Calculated properties

Calculations on the (010) surface of Hf2N2O (P21/m) (6.8 Å film) with LDA (remark: doubtful: it includes the strain energy of another functional's geometry) yield a surface energy of 1.9 J m-2.
Calculations on the (11-20) surface of Zr3C2 (R-3m) (6.6 Å film) with r²SCAN yield an electronic density of states near the Fermi level (within about 0.2 eV) of 0.756 states/eV per atom.